PBEsol ΔSCF on r2SCAN+rVV10 geometries gives a surface Co atom (bonded to 7 Si, and to S of the adsorbate; 0.5 Å below the adsorbate-free surface's top heavy atom) beside reacted H2S (split into SH (on Co and Si) and H (on Co)) on bare CoSi2(111), ending in a Si-Co-Si trilayer (coverage 0.91 per nm²) (remark: its lab check passed, but had no case like this; its calibration, in a metal, may not carry over; other products may be lower) an EB(Co 2p3/2) (EF = 0, calibrated to one experimental line) of 778.43 eV.
RPBE ΔSCF on r2SCAN+rVV10 geometries predicts that a surface Co atom (bonded to 9 Co, and to C and N of the adsorbate; level with the adsorbate-free surface's top heavy atom) beside the adsorbed product of the step aniline → NHPh* + H* (aniline dissociates at a bond to H) on clean Co(0001) (coverage 1.19 per nm²) (remark: its lab check passed, but had no case like this; its calibration, in a metal, may not carry over; the product may have lower forms; about the mean of a spin-split line) has an EB(Co 2p3/2) (EF = 0, calibrated to one experimental line) of 778.13 eV.